Within r2SCAN on HSE06 geometries, the point defect Na_Al in wurtzite AlN (charge +1, spin 3/2, about C3v symmetry, nucleus: Al with 4 N at 1.86 to 1.90 Å, 3.22 Å from the atom with the most spin, mean of 3 alike) is found to have a quadrupole coupling eQVzz/h of ²⁷Al of -2.73 MHz and a net spin on the atom (in its Voronoi cell) of -0.002 electrons.